Calculated properties

GaMn2Si in Immm, No. 71 was studied in r2SCAN (remark: doubtful), where its atomic volume equals 12.6 A^3/atom.
Within PBEsol+DMFT, GaAuTi in F-43m, No. 216 (constrained to the HfAuGa lattice) is found to have a largest persistent d-electron local moment in the paramagnet of 0.062 μ_B and a highest instantaneous on-site magnetic moment of the d electrons of 1.638 μ_B.